| Crystal | Symmetry | System | Functional | E (small strain) [GPa] |
|---|---|---|---|---|
| cubic BeTe | F-43m | under [100] uniaxial tensile stress | DFT-r2SCAN | 80 |
| RuO2 | P42/mnm | rutile-type structure, in tension along [110], other stresses relaxed | DFT-r2SCAN | 466 |